Simulation summary

According to GGA-PBEsol, a neutral Ta-on-Cu antisite in Ta5Cu4Ge4 (P-1) (26-atom cell, from the pure elements) (remark: doubtful: it relaxed to a cell whose proportions differ from the given one's by over 8%) has a formation energy of 1.49 eV.
At the r²SCAN level, neutral Sn_Ge (next to 4 Sn) in Si₇Ge₃Sn₄ (P1) (28-atom cell, from the pure elements) shows a formation energy of 0.39 eV.
According to GGA-PBEsol, neutral Oᵢ in InPtTi₆ (Pm3̄) (32-atom cell, from the pure elements) has a formation energy of -4.11 eV.
According to HSE06, neutral V_Ge (site 1 of 2) in ordered Sn₀.₁Ge₀.₃Si₀.₆ (I4̄m2) (30-atom cell, from the pure elements) (remark: doubtful: it includes the strain energy of another functional's geometry) has a formation energy of 4.28 eV.
At the PET-OMat-S (machine-learned potential) level, neutral Cu_Ag (site 1 of 4) in CuAg₇ (P1̄) (24-atom cell, Cu-rich) shows a formation energy of 0.35 eV.
According to WC, neutral As_Bi in Sc₄AsSb₂Bi (P2/m) (32-atom cell, from the pure elements) (remark: doubtful: it includes the strain energy of another functional's geometry) has a formation energy of -1.35 eV.
According to r²SCAN, neutral V_F (2-fold site) in NbNaRb₂OF₅ (I4mm) (30-atom cell, from the pure elements) has a formation energy of 7.00 eV.
According to r²SCAN+rVV10, neutral V_Zr (next to 12 Co and 4 Zr) in ZnCo₈Zr₃ (Cm) (36-atom cell, from the pure elements) (remark: doubtful: it includes the strain energy of another functional's geometry) has a formation energy of 2.30 eV.
According to PET-OMat-S (machine-learned potential), neutral V_Al (site 1 of 2) in ordered Sc₀.₄Ga₀.₂Al₀.₄N (R3m) (40-atom cell, from the pure elements) has a formation energy of 7.25 eV.
According to GGA-PBEsol, neutral V_Ta (site 1 of 3) in a sheet of WTa₃Se₈ (36-atom cell, from the pure elements) has a formation energy of 4.94 eV.
According to r²SCAN, a neutral H interstitial in Zr6CoSe2 (P31m) (27-atom cell, from the pure elements) has a formation energy of -0.34 eV.
At the GGA-PBEsol level, neutral Ag_Si in Ag₂SrSi₂ (I4/mmm) (25-atom cell, from the pure elements) shows a formation energy of 0.85 eV.